{"formula": "Zr₂WHfSe₈", "case": "free-standing 2D crystal", "xc": "rSCAN", "remark": "doubtful: the average over energy may be far from the value at the Fermi level itself, and can even change the other way", "density of states within about 0.2 eV of the Fermi level [states/eV per atom]": 0.520}
{"formula": "TiAg", "sg": "Pm-3m", "xc": "MS2", "density of states within about 0.2 eV of the Fermi level [states/eV per atom]": 0.696, "mean Fermi velocity [10⁵ m/s]": 3.633, "spin polarisation near the Fermi level [%]": 0.59, "largest spin moment on one atom [μB]": 0.799}
{"formula": "YbTlSSe", "sg": "R3m, no. 160", "xc": "r2SCAN meta-GGA", "density of states within about 0.2 eV of the Fermi level [states/eV per atom]": 0.629, "mean Fermi velocity [10⁵ m/s]": 2.762}
{"formula": "PdAuSn₈", "sg": "C222, no. 21", "case": "+2% biaxial strain in (001), no Poisson relaxation", "xc": "DFT (PBE)", "density of states within about 0.2 eV of the Fermi level [states/eV per atom]": 0.451, "mean in-plane stress, positive in tension [GPa]": 2.173}
{"formula": "BiIn3PAs3", "sg": "Amm2", "xc": "DFT (PBE)", "density of states within about 0.2 eV of the Fermi level [states/eV per atom]": 0.223}
{"formula": "Sn₃Ge₂Si", "sg": "P3m1, no. 156", "xc": "DFT-LDA", "density of states within about 0.2 eV of the Fermi level [states/eV per atom]": 0.100}
{"formula": "MoVS₂Se₂", "sg": "P6̄m2, no. 187", "xc": "r2SCAN meta-GGA", "density of states within about 0.2 eV of the Fermi level [states/eV per atom]": 0.272, "spin polarisation near the Fermi level [%]": -45.91, "largest spin moment on one atom [μB]": 0.964}
{"formula": "TaC", "sg": "P6̄m2, no. 187", "case": "at the lattice parameters of TaN", "xc": "DFT-LDA", "density of states within about 0.2 eV of the Fermi level [states/eV per atom]": 0.711, "mean Fermi velocity [10⁵ m/s]": 4.204}
{"formula": "FePtPd6", "sg": "P4/mmm", "case": "on the lattice of FePtNi6", "xc": "LAK", "density of states within about 0.2 eV of the Fermi level [states/eV per atom]": 0.634, "spin polarisation near the Fermi level [%]": -39.09, "largest spin moment on one atom [μB]": 3.232}
{"formula": "AgNi2Al", "sg": "P3m1", "xc": "DFT (PBE)", "density of states within about 0.2 eV of the Fermi level [states/eV per atom]": 0.967, "mean Fermi velocity [10⁵ m/s]": 2.514, "spin polarisation near the Fermi level [%]": -36.55, "largest spin moment on one atom [μB]": 0.353}
{"formula": "Pt2Ge", "sg": "P63/mmc", "xc": "DFT (PBE)", "density of states within about 0.2 eV of the Fermi level [states/eV per atom]": 0.527}
{"formula": "VMn₂Sn", "sg": "Fm3̄m, no. 225", "xc": "DFT (PBEsol)", "density of states within about 0.2 eV of the Fermi level [states/eV per atom]": 0.627, "mean Fermi velocity [10⁵ m/s]": 2.305, "spin polarisation near the Fermi level [%]": -82.01, "shear modulus (Hill average) [GPa]": 94.61, "Young's modulus (Hill average) [GPa]": 247.2, "elastic constant C11 [GPa]": 315.6}
{"formula": "Cu₂ZnSnO₄", "sg": "P4mm, no. 99", "xc": "DFT-LDA", "density of states within about 0.2 eV of the Fermi level [states/eV per atom]": 0.307}
{"formula": "CoNiCu₂", "sg": "Pmmm, no. 47", "xc": "MS2", "density of states within about 0.2 eV of the Fermi level [states/eV per atom]": 0.638, "mean Fermi velocity [10⁵ m/s]": 3.821, "spin polarisation near the Fermi level [%]": -51.67, "largest spin moment on one atom [μB]": 1.849}
{"formula": "NaSmS₂", "sg": "P4/mmm, no. 123", "xc": "DFT (PBE)", "density of states within about 0.2 eV of the Fermi level [states/eV per atom]": 1.649, "mean Fermi velocity [10⁵ m/s]": 0.806, "spin polarisation near the Fermi level [%]": 99.58, "largest spin moment on one atom [μB]": 5.169}
{"formula": "CuCdC₂O₆", "sg": "R3̄, no. 148", "xc": "WC", "density of states within about 0.2 eV of the Fermi level [states/eV per atom]": 0.470, "spin polarisation near the Fermi level [%]": -99.21, "largest spin moment on one atom [μB]": 0.568}